Simulation summary

At the HSE06 ΔSCF on r2SCAN geometries level, a Zn atom (neighbours O at 1.85, 1.86 and 1.90 Å; nearest metal Ga at 3.10 Å; 2.3 Å from the defect) at an O vacancy (charge +2; the missing O was bonded to 2 Ga and 1 Zn; nearest metals Zn at 2.3 Å, Ga at 2.5 Å, Ga at 2.7 Å, In at 3.3 Å and Ga at 3.8 Å) in low-density amorphous structure of InGaZnO$_{4}$ at 5.24 grams per cubic centimetre (remark: not checked against measurements; a learned potential made the glass; includes a lasting rearrangement of the glass; without the cell's charged background, about 0.2 eV higher per unit of positive charge) shows a Zn 2p BE shift vs. mean Zn BE of the defect-free film of 0.57 eV.